Simulation summary

[r2SCAN+D3(BJ)] Pt2Ta(001) surface (space group Pnma), 17.0 Å thick: surface energy per unit area = 2.77 J/m²